DFT results

Tl$_2$Cu$_2$ZrSe$_4$ (space group No. 12) was studied in PBEsol0, where its calculated smallest direct gap equals 1.449 eV.
TiWMn (space group No. 107) (-1% equibiaxial strain in (110)) was studied in mBEEF, where its volume equals 13.6 Å³/atom.
A sheet of SnHgSe2 was studied in HSE06@PBE, where its calculated smallest direct gap equals 0.927 eV.
Within r2SCAN meta-GGA, CsKMoBr6 (space group F-43m) is found to have a calculated band gap of 0.00 eV.
Within PET-OMat-S (machine-learned potential), TaNbTi$_4$Mo$_2$ (space group No. 115) is found to have a formation energy of -0.03 eV/atom.
Within DFT (PBEsol), Lu3InC (space group Pm-3m) (+0.8% biaxial strain in the (110) plane) is found to have a calculated band gap of 0.00 eV.
Within HISS, Sr$_4$In$_2$Hg$_6$Sn$_3$Ge$_5$ (space group No. 42) is found to have a volume of 26.2 Å³/atom.
ScAu$_4$Sn (space group No. 216) was studied in r²SCAN-L, where its formation energy equals -0.19 eV/atom.
Within HSE06 hybrid DFT, BaPdO3 (space group P63mc) is found to have a calculated smallest direct gap of 3.659 eV.
Within HSE06+D3(BJ), H2Mg2O3 (space group P-3m1) is found to have a calculated band gap of 5.61 eV.
Within HSE06 hybrid DFT, SnC (space group No. 156) is found to have a density of 6.833 g/cm³, a mean distance to the nearest neighbour of 2.176 Å, a lattice constant a of 3.555 Å, a lattice constant c of 40.65 Å and a mean distance from the Sn site to its 4 nearest neighbours of 2.177 Å.
Within DFT (PBEsol), Ta$_3$WB$_3$ (space group No. 160) is found to have a formation energy of -0.42 eV/atom.